Calculated properties

[optB88-vdW] CsBi2F7 in Cmmm: bulk modulus = 52 GPa